* Nb₂Co₇ [C2/m, #12], -0.8% biaxial strain parallel to (100): PBEsol+DMFT largest lasting moment of a d shell in the paramagnet 0.394 μB, largest instantaneous moment of a d shell 1.747 μB, mass enhancement of the quasiparticles 1.579
* NaLiBeGeSe₄ [I4̄, #82]: LDA hole mass (harmonic mean over directions) 0.643 m_e
* NbVBr₆ [P3̄1m, #162]: r2SCAN+D3(BJ) largest spin moment on one atom 2.416 μB
* CrGeF₄ [C2/c, #15]: r²SCAN (remark: not the ground state) largest spin moment on one atom 3.741 μB
* In₃Al₃N₅Sb [P3m1, #156]: GGA-PBEsol volume 15 Å³ per atom
* C₂₀H₁₂As₄S₄ [C2/c, #15]: PBEsol+D3(BJ) (remark: doubtful: it includes the strain energy of another functional's geometry) energy of formation 0.1 eV per atom
* LiAuAl2Se4 [I-42m]: HSE06 computed band gap 2.2 eV
* AlPS₂Se₂ [P1, #1]: TASK (remark: doubtful) hole mass (harmonic mean over directions) 0.927 m_e